Computed values

Compound & Space group & Case & Functional & Remark & Result \\
\hline
InPd$_2$Lu$_2$(100) surface & No. 127 & 3.8 Å thick & LDA (VWN) & doubtful & density of states within about 0.2 eV of the Fermi level 0.810 states/eV per atom \\
Al$_3$Ag$_2$ & - & (001) slab, thickness ≈ 10 Å, indices referred to the ordered cell, In substituted for the outermost Al & DFT-PBE & doubtful & density of states within about 0.2 eV of the Fermi level 0.372 states/eV per atom \\
C54 TiSi$_2$(100) surface & No. 70 & 3.6 Å thick & DFT-PBEsol & - & density of states within about 0.2 eV of the Fermi level 0.642 states/eV per atom \\
TaGe$_2$(0001) surface & No. 180 & 6.8 Å thick & optB88-vdW & - & density of states within about 0.2 eV of the Fermi level 0.952 states/eV per atom \\
LaFeSi & P4/nmm & (100) surface, 6.1 Å film & DFT-PBE & doubtful & density of states within about 0.2 eV of the Fermi level 1.186 states/eV per atom \\
CoIrGeSi(100) surface & No. 4 & 18.4 Å thick & r2SCAN+rVV10 & - & density of states within about 0.2 eV of the Fermi level 0.512 states/eV per atom \\
CoRe$_3$(10$\bar{1}$0) surface & No. 194 & 4.6 Å thick & DFT (LDA) & - & density of states within about 0.2 eV of the Fermi level 1.109 states/eV per atom \\
Co2Si-type Ni$_2$Ge(010) surface & - & 3.8 Å thick & DFT-r2SCAN & - & density of states within about 0.2 eV of the Fermi level 1.109 states/eV per atom \\
Sr$_3$Ca(111) surface & No. 221 & 13.6 Å thick & DFT-PBEsol & doubtful & density of states within about 0.2 eV of the Fermi level 1.248 states/eV per atom \\
NiW & - & (110) film, about 9 Å thick, with Pt for the outermost W & DFT-PBEsol & - & density of states within about 0.2 eV of the Fermi level 1.002 states/eV per atom \\
CoAuSi2 & Pmn21 & (100) surface, 3.5 Å film & DFT-PBEsol & - & density of states within about 0.2 eV of the Fermi level 0.418 states/eV per atom \\
NiRuGe$_2$ & No. 123 & - & DFT-PBEsol & - & density of states within about 0.2 eV of the Fermi level 0.501 states/eV per atom; mean Fermi velocity 4.255 10⁵ m/s; shear modulus (Hill average) 46.65 GPa; Young's modulus (Hill average) 129.5 GPa; elastic constant C11 282.6 GPa; elastic constant C12 142.7 GPa \\
C38-type AlMnGe(100) surface & - & 9.6 Å thick & DFT-PBE & - & density of states within about 0.2 eV of the Fermi level 0.547 states/eV per atom; spin polarisation near the Fermi level -13.29 %; largest spin moment on one atom 2.612 μB \\
PbGeCSi(11$\bar{2}$0) surface & No. 160 & 7.6 Å thick & DFT (LDA) & doubtful & density of states within about 0.2 eV of the Fermi level 0.157 states/eV per atom \\
RhCo & R-3m & (10-10) surface, 6.0 Å film & DFT-PBEsol & - & density of states within about 0.2 eV of the Fermi level 1.683 states/eV per atom; spin polarisation near the Fermi level -22.95 %; largest spin moment on one atom 1.915 μB \\
AlNi & - & (001) slab, thickness ≈ 10 Å, indices referred to the ordered cell, Sn substituted for the outermost Al & DFT-r2SCAN & - & density of states within about 0.2 eV of the Fermi level 0.503 states/eV per atom \\
Co & - & (110) film, about 9 Å thick, with Ir for the outermost Co & DFT-PBEsol & - & density of states within about 0.2 eV of the Fermi level 1.366 states/eV per atom; spin polarisation near the Fermi level -33.69 %; largest spin moment on one atom 1.674 μB \\
CuZrHf(100) surface & No. 107 & 6.3 Å thick & DFT-PBEsol & - & density of states within about 0.2 eV of the Fermi level 1.243 states/eV per atom \\
TiSSe & No. 160 & - & PBE+D3(BJ) & doubtful & density of states within about 0.2 eV of the Fermi level 0.314 states/eV per atom \\
CuPt-ordered In2AsSb & R3m & - & PBEsol+D3(BJ) & - & density of states within about 0.2 eV of the Fermi level 0.042 states/eV per atom \\
Mg2MnB6 & C2/m & (001) surface, 12.3 Å film & DFT-PBEsol & - & density of states within about 0.2 eV of the Fermi level 0.327 states/eV per atom; spin polarisation near the Fermi level 7.97 %; largest spin moment on one atom 2.243 μB \\
B2 FeCo(110) surface & - & 6.0 Å thick & DFT-PBE & - & density of states within about 0.2 eV of the Fermi level 0.782 states/eV per atom; spin polarisation near the Fermi level -54.59 %; largest spin moment on one atom 2.884 μB \\
δ-Al3Ni2 & P-3m1 & (0001) surface, 4.9 Å film & DFT-r2SCAN & doubtful & density of states within about 0.2 eV of the Fermi level 0.391 states/eV per atom \\
Ti3SeS2 & Cm & (010) surface, 4.9 Å film & RPBE & - & density of states within about 0.2 eV of the Fermi level 0.919 states/eV per atom \\